Simulation summary

## KMgPCl6 [P312]
PBEsol+D3 results
formation energy per atom: -1.43 eV per atom